Task: estimate the PBE result for ScIn2Al3N6 (space group P3m1).
Answer: hole mass (harmonic mean over directions) 0.508 m_e, shear modulus (Hill average) 65.91 GPa, Young's modulus (Hill average) 172.9 GPa, elastic constant C11 252.4 GPa, elastic constant C12 101.4 GPa and elastic constant C13 102.0 GPa

Task: estimate the PBE result for YScInN3 (space group Amm2) (remark: doubtful).
Answer: hole mass (harmonic mean over directions) 0.685 m_e

Task: estimate the PBEsol result for ScAlO3 (space group Imma).
Answer: hole mass (harmonic mean over directions) 1.256 m_e

Task: estimate the WC result for Y2ScAlO6 (space group P-6m2).
Answer: hole mass (harmonic mean over directions) 1.405 m_e

Q: What does PBE+D3 give for a sheet of Sb2S3 (space group Pnma) (2 layers)?
A: The hole mass (harmonic mean over directions) is 0.918 m_e.

Q: What does PBE+D3(BJ) give for Hf4Zr3TiS16 (space group P-3m1)?
A: The hole mass (harmonic mean over directions) is 0.607 m_e, the shear modulus (Hill average) is 28.82 GPa, the Young's modulus (Hill average) is 69.77 GPa, the elastic constant C11 is 144.3 GPa, the elastic constant C12 is 26.77 GPa and the elastic constant C13 is 8.65 GPa.

Q: What does PBE give for La2AlGaO6 (space group C2/m) (remark: doubtful)?
A: The hole mass (harmonic mean over directions) is 1.528 m_e.

Task: estimate the PBE+D3(BJ) result for MgSn3O4 (space group I4mm) (remark: doubtful).
Answer: hole mass (harmonic mean over directions) 1.176 m_e

Q: What does PBE+U give for ScLa2FeO6 (space group R-3) (remark: not the ground state)?
A: The hole mass (harmonic mean over directions) is 1.051 m_e and the largest spin moment on one atom is 4.104 μB.

Q: What does PBEsol give for LiNbS3 (space group R3c)?
A: The hole mass (harmonic mean over directions) is 0.758 m_e.

Q: What does r²SCAN give for MgZnSnGeO6 (space group R3)?
A: The hole mass (harmonic mean over directions) is 2.417 m_e, the highest zone-centre vibration of the computed cell is 667.6 cm⁻¹ and the energy of mixing from MgZnSn2O6 and MgZnGe2O6 in the R3 structure is 8.892 meV/atom.

Task: estimate the r²SCAN result for AlGaHfMoO8 (space group Cm) (remark: doubtful).
Answer: hole mass (harmonic mean over directions) 6.190 m_e

Task: estimate the PBE result for MoW3Se2Te6 (space group Pmm2) (remark: doubtful).
Answer: hole mass (harmonic mean over directions) 0.584 m_e

Q: What does PBE give for Ba2SrPbTi4O12 (space group Cm) (remark: doubtful)?
A: The hole mass (harmonic mean over directions) is 1.407 m_e.

Q: What does LDA give for a sheet of HfSn2S6 (space group C2/m) (1 layer)?
A: The hole mass (harmonic mean over directions) is 0.347 m_e.

Q: What does PBEsol give for Ge2SeS3 (space group C2) (remark: doubtful)?
A: The hole mass (harmonic mean over directions) is 0.536 m_e.

Q: What does r²SCAN give for antiperovskite Na3OCl?
A: The hole mass (harmonic mean over directions) is 1.919 m_e.

Task: estimate the r2SCAN+D3(BJ)-ATM result for ZrGe2Si3O12 (space group P1) (remark: doubtful).
Answer: hole mass (harmonic mean over directions) 7.221 m_e

Task: estimate the PBE+D3(BJ) result for SnSi2GeO8 (space group Pm).
Answer: hole mass (harmonic mean over directions) 1.455 m_e

Q: What does PBEsol give for Mg3Cd3SeTe5 (space group Cm)?
A: The hole mass (harmonic mean over directions) is 0.329 m_e and the energy of mixing from Cd6SeTe5 and Mg6SeTe5 in the Cm structure is 3.024 meV/atom.

Task: estimate the PBE result for InAl2GaO6 (space group R3) (remark: doubtful).
Answer: hole mass (harmonic mean over directions) 1.677 m_e

Task: estimate the rev-vdW-DF2 result for BaSrZr2O6 (space group Amm2) (remark: doubtful).
Answer: hole mass (harmonic mean over directions) 1.308 m_e

Task: estimate the PBEsol result for AlIn2B3N6 (space group Cm) (remark: doubtful).
Answer: hole mass (harmonic mean over directions) 0.564 m_e

Task: estimate the r2SCAN+rVV10 result for Cs2AgVO4 (space group Cmc21).
Answer: hole mass (harmonic mean over directions) 4.361 m_e

Q: What does PBEsol give for Na4O12I3Br (space group R3) (remark: doubtful)?
A: The hole mass (harmonic mean over directions) is 2.684 m_e.

Q: What does optB88-vdW give for Y2Sc2AlInN6 (space group C2)?
A: The hole mass (harmonic mean over directions) is 0.531 m_e.

Task: estimate the LDA result for Sc2AlIn3N6 (space group C2/m).
Answer: hole mass (harmonic mean over directions) 0.482 m_e

Q: What does r²SCAN give for Ag4SeSO8 (space group F222)?
A: The hole mass (harmonic mean over directions) is 1.444 m_e and the energy of mixing from Ag2SO4 and Ag2SeO4 in the Fddd structure is 2.227 meV/atom.

Task: estimate the PBEsol result for Cs4BrCl3 (space group Im-3m).
Answer: hole mass (harmonic mean over directions) 1.093 m_e, shear modulus (Hill average) 10.40 GPa, Young's modulus (Hill average) 26.09 GPa, highest zone-centre vibration of the computed cell 105.6 cm⁻¹, energy of mixing from CsCl and CsBr in the Pm-3m structure 6.188 meV/atom and Poisson's ratio (Hill average) 0.254

Task: estimate the PBEsol+D3 result for a sheet of SnSSe (space group C2/m) (3 layers).
Answer: hole mass (harmonic mean over directions) 0.598 m_e

Task: estimate the LDA (VWN) result for SnGeSeTe (space group P21/m).
Answer: hole mass (harmonic mean over directions) 0.358 m_e

Task: estimate the PBE+D3(BJ) result for Hf2TiSnS8 (space group Cm).
Answer: hole mass (harmonic mean over directions) 0.649 m_e